Simulation summary

formula & system & method & E$_{vac}$ − E$_F$ [eV] \\
\hline
W$_3$Te$_4$ & (10-11) film, ~14 Å thick, outermost Te replaced by Se & rev-vdW-DF2 & 4.92 \\